I2 S1 Sr2 (space group R-3m, rhombohedral) by PET-OMAD-S+D3(BJ) (machine-learned potential) -> energy of formation -2.16 eV/atom
Al2Ga2P2AsSb (space group Pmm2) by PET-OMAD-S (machine-learned potential) -> energy of formation -0.33 eV/atom
Br6 Nb1 V1 (space group I4/mmm, tetragonal) by r²SCAN -> volume 34.9 Å³/atom
Pt3 S4 Se2 (space group P3m1, trigonal) by r²SCAN+rVV10 -> mean electron mass 0.26 m_e